Calculated properties

Formula; Symmetry; Case; Method; Remark; Result
γ-PbCsI3; -; (001) slab, 8.8 Å slab; HSE12; -; theoretical energy band gap 3.64 eV
FeCuCa2O3S; -; film with its surfaces parallel to the (100) planes, approximately 8 Å thick, with Mn on the outermost Fe sites; DFT (PBEsol); -; electron work function 3.58 eV
Mg8Bi intermetallic; I4/mmm; -; r2SCAN+D3(BJ); -; DOS within ~0.2 eV of EF 0.376 states/eV per atom
Hg4S2SeTe; Amm2; -; DFT (PBEsol); -; V/N 28.6 Å^3/atom
AlLaB2O6; R-3; -; DFT-LDA; -; E_form -3.23 eV atom⁻¹
La2Rh intermetallic; R-3m; -; DFT (r2SCAN); -; E_form -0.60 eV atom⁻¹
LaAgF4; P4/mmm; -; HISS; doubtful; hole conductivity effective mass (directional harmonic mean) 8.126 mₑ
ZrPd2Al5 intermetallic; -; film with its surfaces parallel to the (100) planes, thickness ≈ 10 Å, indices referred to the ordered cell, Ga substituted for the outermost Al; HISS; -; DOS within ~0.2 eV of EF 0.275 states/eV per atom
Au3Ba6SbAs2; Immm; -; PBE0-1/3; -; "polycrystalline transverse sound velocity 1.771 km s⁻¹; ΘD (elastic) 182.5 K"
Mg4Pt2InAl intermetallic; P-6m2; zinc replacing indium (Zn_In), substitution level 1/4; vdW-DF; doubtful: it includes the strain energy of another functional's geometry; substitution energy E_sub -0.50 eV
strontium iridium germanide (SrIrGe3); I4mm; (100) slab, 11.1 Å slab; DFT (r2SCAN); -; DOS within ~0.2 eV of EF 0.398 states/eV per atom
yttrium palladium arsenide (YPdAs2); P4/nmm; (100) slab, 12.0 Å slab; BLYP; -; electron work function 3.65 eV
SrMg5Zn2; Immm; neutral Mg vacancy (10-fold site), 24-atom cell; DFT (r2SCAN); -; DOS within ~0.4 eV of EF 0.472 states/eV per atom
Zr5FePt2 intermetallic; Pbam; (100) slab, 3.6 Å slab; hybrid DFT (HSE06); -; electron work function 3.02 eV
Ga4AlAsSb4; Cm; (010) surface, 4.3 Å film; DFT-LDA; -; EA 3.84 eV
TaPd; P4/nmm; -; DFT (PBEsol); -; DOS within ~0.4 eV of EF 0.607 states/eV per atom